Computed values

- tetragonal Ba2F2Te2Zn (P-4m2), +3.38% shear strain between [001] and [100]: DFT-HSE06 computed lowest direct bandgap 2.397 eV